DFT results

* amorphous ternary oxide containing gallium and zinc in a mole ratio of 5 to 1, O atom (bonded to 2 Ga and 1 Zn; 3.39 Å from the defect) at interstitial H (charge -1; as H on metal; nearest metals Ga at 1.6 Å, Zn at 1.9 Å, Ga at 3.0 Å, Ga at 3.2 Å and Ga at 3.2 Å): HSE06 on r²SCAN geometries (remark: such values missed their lab check; a learned potential made the glass; usually not the lowest form at this charge) NQCC C_Q for ¹⁷O 6.09 MHz
* amorphous ternary oxide containing indium and gallium in a mole ratio of 1 to 2, Ga atom (bonded to 4 O at 1.78 to 1.91 Å), defect-free, quenched sample 8: LAK on r²SCAN geometries (remark: such values missed their lab check; a learned potential made the glass) ⁷¹Ga quadrupolar coupling constant C_Q 17.9 MHz
* bare (111)-oriented aluminum surface, ordered monolayer of the carboxylic acid C5H10O2 (R-COOH → RCOO* + ½ H2, R = butyl), 3.63 molecules per nm², 1 per cell: rev-vdW-DF2 (remark: this kind of calculation missed its lab check; such changes were mostly too negative; a thicker slab binds a little more weakly) Φ_coated − Φ_uncoated -1.25 eV
* zinc-blende SiC (3C, F-43m) containing 7.6×10²⁰ O atoms/cm³ in place of 1.56% of the Si atoms, periodic array of neutral dopants, at the undoped r2SCAN lattice, lowest competing form, site symmetry 3m: r2SCAN meta-GGA (remark: not checked against measurements) energy relative to the favoured configuration with site symmetry mm2 0.44 eV, average O nearest-neighbor distance 2.002 Å, shortest distance from O to an atom in its first coordination shell 1.503 Å, max. O NN distance 2.168 Å, O off-center displacement 0.34 Å
* hexagonal La₂O₃, N–N defect pair (N_O–N_O), charge +4, at a 4-fold site of O, Ci but nearly C2h symmetry, local vibrational mode: the only one, mainly a stretch of N-N: PBEsol at r²SCAN's lattice (remark: its lab check passed, but had no case like this) harmonic vibrational frequency 2171 cm^-1
* amorphous InGaZnO₄ with a surface OH density of 6.9 nm⁻², C atom (bonded to 3 C) of intact adsorbed Pt(MeCp)Me3, coverage 0.86 per nm²: r²SCAN+rVV10 (remark: one small patch, and a learned potential made the glass; the surface is metastable, as it has a lower form; partly dissociated, with a bond stretched by over 18%; a bond of the surface opens) shortest C-C bond distance 1.38 Å, largest bond length d(C–C) 1.49 Å, height h above the top non-H atom of the adsorbate-free slab 2.1 Å
* regular Ge-Ge bond with added 2 F near the interface of GeO₂ on Ge(001), 1.1 Å into the Ge from interface 1: r2SCAN meta-GGA (remark: one site in one model; not checked against measurements) ΔE_rxn for passivation (ref. molecular F₂, EF at Ge midgap, neg. = exothermic) -6.42 eV, passivation reaction energy (negative if exothermic) from 2 HF, releasing H2 (Fermi level at mid-gap of Ge) -0.78 eV
* antiparallel bilayer made of CdCl₂ lying on HfSe₂, stacked midway between the AbC AcB and AbC BaC configurations, sites lettered from the bottom, anions in capitals, strained to a common lattice: rev-vdW-DF2 (remark: not checked against measurements) potential step (top vacuum minus bottom vacuum) 49.5 mV
* wurtzite AlN, C–Zr defect pair (C_N–Zr_Al), charge +1, spin 1/2, about C3v symmetry, nucleus: Al with 3 N at 1.87 to 1.89 Å and 1 C at 1.97 Å, 1.97 Å from the atom with the most spin, mean of 3 alike: DD-PBE0 on HSE06 geometries (remark: the isotropic part lacks core polarization) isotropic ²⁷Al HFCC -23.0 MHz, ²⁷Al anisotropic hyperfine constant b (A∥ = a + 2b) 1.79 MHz
* anatase TiO₂, Auᵢ migration, path: the lowest for long-range travel, charge +1: DFT (PBEsol) (remark: not checked against measurements) migration barrier Em 1.06 eV, migration volume ΔVm = ∂Em/∂P 3.0 Å³, ∂Em/∂ε_biax in the (001) plane, tensile strain positive -81 meV/%, minimum strain derivative of the migration barrier over orientations, uniaxial stress along [100] (tensile strain positive) -157 meV/%, max. dE_m/dε over orientations (uniaxial stress ∥ [100], tensile ε > 0) 90 meV/%
* amorphous 2:3:1 indium-gallium-zinc oxide, O atom (bonded to 2 In and 1 Ga; 3.11 Å from the defect) at interstitial H (charge -1; as a hydroxyl; nearest metals Ga at 2.3 Å, Zn at 2.5 Å, Zn at 2.8 Å, Ga at 2.9 Å and In at 2.9 Å): HSE06 on r²SCAN geometries (remark: such values missed their lab check; a learned potential made the glass; it may ionize in a larger cell; metals trap two of the electrons, and in HSE06 such forms are almost never as stable as charge +1) NQCC C_Q for ¹⁷O 5.87 MHz
* bare (111)-oriented platinum surface, O atom (in C3NiO3; bonded to C; O-C 1.13 Å) of the adsorbed product of the step Ni(CO)4 → Ni(CO)3* + CO*, coverage 0.94 per nm²: r²SCAN ΔSCF on r²SCAN+rVV10 geometries (remark: not checked against measurements; the program warned about the relaxation's electronic state; the product may have lower forms) O 1s BE shift, initial-state part (adsorbate-free surface WF added, reference: O bonded to C in gas-phase Ni(CO)₄) 0.59 eV